DFT results

AuAgN4Te2 (P-1, triclinic) by BEEF-vdW => mean electron effective mass 0.85 electron masses